| crystal | symmetry | method | result |
|---|---|---|---|
| LiZn2InTe4 | I-42m | r2SCAN + spin-orbit coupling | SOC-induced split-off energy of the valence band 0.86 eV; hole-band spin splitting 0.00 meV; VB spin-splitting coefficient α 0.06 eV Å; conduction-electron spin splitting 0.00 meV; conduction-band spin-splitting coefficient α 0.06 eV Å |
| MgGa₂Te₃Se | #1 | r2SCAN + spin-orbit coupling | SOC-induced split-off energy of the valence band 0.73 eV; hole-band spin splitting 18 meV; VB spin-splitting coefficient α 0.31 eV Å; conduction-electron spin splitting 14 meV; conduction-band spin-splitting coefficient α 0.33 eV Å |
| Ca3MgS4 | P4/mmm | r2SCAN + spin-orbit coupling | SOC-induced split-off energy of the valence band 0.090 eV; hole-band spin splitting 0.00 meV; VB spin-splitting coefficient α 0.00 eV Å; conduction-electron spin splitting 0.00 meV; conduction-band spin-splitting coefficient α 0.00 eV Å |
| CsCl-type rubidium fluoride | - | r2SCAN + spin-orbit coupling | SOC-induced split-off energy of the valence band 0.092 eV; hole-band spin splitting 0.00 meV; VB spin-splitting coefficient α 0.00 eV Å; conduction-electron spin splitting 0.00 meV; conduction-band spin-splitting coefficient α 0.00 eV Å |
| zincblende copper(I) bromide | - | r2SCAN + spin-orbit coupling | SOC-induced split-off energy of the valence band 0.058 eV; hole-band spin splitting 13 meV; conduction-electron spin splitting 0.00 meV |
| Ti3Ni4As4 | I-42m | r2SCAN + spin-orbit coupling | SOC-induced split-off energy of the valence band 0.067 eV; hole-band spin splitting 0.00 meV; conduction-electron spin splitting 11 meV |
| Be2SnGeAs4 | I-4 | r2SCAN + spin-orbit coupling | SOC-induced split-off energy of the valence band 0.32 eV; hole-band spin splitting 0.00 meV; VB spin-splitting coefficient α 0.08 eV Å; conduction-electron spin splitting 1 meV |
| Cs3LaY2Se6 | C2/m | r2SCAN + spin-orbit coupling | SOC-induced split-off energy of the valence band 0.40 eV; hole-band spin splitting 0.00 meV; VB spin-splitting coefficient α 0.00 eV Å; conduction-electron spin splitting 0.00 meV; conduction-band spin-splitting coefficient α 0.00 eV Å |
| Li₄Sc₃InS₈ | #166 | r2SCAN + spin-orbit coupling | SOC-induced split-off energy of the valence band 0.098 eV; hole-band spin splitting 0.00 meV; VB spin-splitting coefficient α 0.00 eV Å; conduction-electron spin splitting 0.00 meV; conduction-band spin-splitting coefficient α 0.00 eV Å |
| Ba₃LaLuS₆ | #167 | r2SCAN + spin-orbit coupling | SOC-induced split-off energy of the valence band 0.13 eV; hole-band spin splitting 0.00 meV; VB spin-splitting coefficient α 0.00 eV Å; conduction-electron spin splitting 0.00 meV; conduction-band spin-splitting coefficient α 0.00 eV Å |
| Li₂AgSbSe₄ | #82 | r2SCAN + spin-orbit coupling | SOC-induced split-off energy of the valence band 0.24 eV; hole-band spin splitting 0.00 meV; conduction-electron spin splitting 0.00 meV; conduction-band spin-splitting coefficient α 0.08 eV Å |
| Fr₂RbNbTe₄ | #121 | r2SCAN + spin-orbit coupling | SOC-induced split-off energy of the valence band 0.38 eV; hole-band spin splitting 1 meV; VB spin-splitting coefficient α 0.06 eV Å; conduction-electron spin splitting 0.00 meV |
| TiTcFeSb | #216 | r2SCAN + spin-orbit coupling | SOC-induced split-off energy of the valence band 0.006 eV; hole-band spin splitting 0.00 meV; conduction-electron spin splitting 0.00 meV |
| Cs3SbTe4 | I-43m | r2SCAN + spin-orbit coupling | SOC-induced split-off energy of the valence band 0.47 eV; hole-band spin splitting 0.00 meV; conduction-electron spin splitting 0.00 meV |
| LiTlBr₄ | #82 | r2SCAN + spin-orbit coupling | SOC-induced split-off energy of the valence band 0.44 eV; hole-band spin splitting 0.00 meV; conduction-electron spin splitting 0.00 meV; conduction-band spin-splitting coefficient α 0.08 eV Å |
| Sr8As5I | I-4 | r2SCAN + spin-orbit coupling | SOC-induced split-off energy of the valence band 0.25 eV; hole-band spin splitting 0.00 meV; conduction-electron spin splitting 0.00 meV |
| Ba₂ZrGeO₆ | #225 | r2SCAN + spin-orbit coupling | SOC-induced split-off energy of the valence band 0.018 eV; hole-band spin splitting 0.00 meV; VB spin-splitting coefficient α 0.00 eV Å; conduction-electron spin splitting 0.00 meV; conduction-band spin-splitting coefficient α 0.00 eV Å |
| K₂SrSnTe₄ | #121 | r2SCAN + spin-orbit coupling | SOC-induced split-off energy of the valence band 0.46 eV; hole-band spin splitting 18 meV; VB spin-splitting coefficient α 0.30 eV Å; conduction-electron spin splitting 0.00 meV |
| Cu₂C₃N₃H₃I₂ | #36 | r2SCAN + spin-orbit coupling | SOC-induced split-off energy of the valence band 0.21 eV; hole-band spin splitting 0.00 meV; conduction-electron spin splitting 0.00 meV |
| Cs₂BaOsO₆ | #225 | r2SCAN + spin-orbit coupling | SOC-induced split-off energy of the valence band 0.018 eV; hole-band spin splitting 0.00 meV; VB spin-splitting coefficient α 0.00 eV Å; conduction-electron spin splitting 0.00 meV; conduction-band spin-splitting coefficient α 0.00 eV Å |
| LaBr₂F | #160 | r2SCAN + spin-orbit coupling | SOC-induced split-off energy of the valence band 0.55 eV; hole-band spin splitting 0.00 meV; conduction-electron spin splitting 92 meV |
| magnesium hexafluorogermanate | #225 | r2SCAN + spin-orbit coupling | SOC-induced split-off energy of the valence band 0.034 eV; hole-band spin splitting 0.00 meV; VB spin-splitting coefficient α 0.00 eV Å; conduction-electron spin splitting 0.00 meV; conduction-band spin-splitting coefficient α 0.00 eV Å |
| Mg₆Ge₂Si | #71 | r2SCAN + spin-orbit coupling | SOC-induced split-off energy of the valence band 0.14 eV; hole-band spin splitting 0.00 meV; VB spin-splitting coefficient α 0.00 eV Å; conduction-electron spin splitting 0.00 meV; conduction-band spin-splitting coefficient α 0.00 eV Å |
| BaSrInSbO₆ | #216 | r2SCAN + spin-orbit coupling | SOC-induced split-off energy of the valence band 0.018 eV; hole-band spin splitting 0.00 meV; conduction-electron spin splitting 0.00 meV |
| ZnBrCl | #36 | r2SCAN + spin-orbit coupling | SOC-induced split-off energy of the valence band 0.32 eV; hole-band spin splitting 0.00 meV; VB spin-splitting coefficient α 0.10 eV Å; conduction-electron spin splitting 0.00 meV; conduction-band spin-splitting coefficient α 0.11 eV Å |
| α-zinc chloride | - | r2SCAN + spin-orbit coupling | SOC-induced split-off energy of the valence band 0.094 eV; hole-band spin splitting 0.00 meV; VB spin-splitting coefficient α 0.05 eV Å; conduction-electron spin splitting 0.00 meV |
| LaRhTe | F-43m | r2SCAN + spin-orbit coupling | SOC-induced split-off energy of the valence band 0.18 eV; hole-band spin splitting 0.00 meV; conduction-electron spin splitting 0.00 meV |
| (NH₄)₂PdBr₆ | #225 | r2SCAN + spin-orbit coupling | SOC-induced split-off energy of the valence band 0.28 eV; hole-band spin splitting 0.00 meV; VB spin-splitting coefficient α 0.00 eV Å; conduction-electron spin splitting 0.00 meV; conduction-band spin-splitting coefficient α 0.00 eV Å |
| Ca₂ZnSb₂ | #14 | r2SCAN + spin-orbit coupling | SOC-induced split-off energy of the valence band 0.65 eV; hole-band spin splitting 0.00 meV; VB spin-splitting coefficient α 0.00 eV Å; conduction-electron spin splitting 0.00 meV; conduction-band spin-splitting coefficient α 0.00 eV Å |
| RbNa₂RhH₆ | #164 | r2SCAN + spin-orbit coupling | SOC-induced split-off energy of the valence band 0.21 eV; hole-band spin splitting 0.00 meV; VB spin-splitting coefficient α 0.00 eV Å; conduction-electron spin splitting 0.00 meV; conduction-band spin-splitting coefficient α 0.00 eV Å |
| KNa₂Sb | #225 | r2SCAN + spin-orbit coupling | SOC-induced split-off energy of the valence band 0.54 eV; hole-band spin splitting 0.00 meV; VB spin-splitting coefficient α 0.00 eV Å; conduction-electron spin splitting 0.00 meV; conduction-band spin-splitting coefficient α 0.00 eV Å |
| Li3PaTi4O12 | Im-3 | r2SCAN + spin-orbit coupling | SOC-induced split-off energy of the valence band 0.022 eV; hole-band spin splitting 0.00 meV; VB spin-splitting coefficient α 0.00 eV Å; conduction-electron spin splitting 0.00 meV; conduction-band spin-splitting coefficient α 0.00 eV Å |